Calculated properties

| crystal | case | theory | hydrogen–sulfur bond distance in the defect center [angstrom] |
|---|---|---|---|
| 2H-MoS2 | H_i center, 2H structure with measured lattice constants, Cs-symmetric defect in charge state 0 | HSE06 | 1.382 |